First-principles data

orthorhombic LiFeVO<sub>4</sub> (space group Cmcm) by a search for hops corrected in HSE06 (with a learned potential, which alone relaxed some or all structures) => HSE06 hybrid-functional diffusion barrier of lithium vacancies along the easiest route 1.36 eV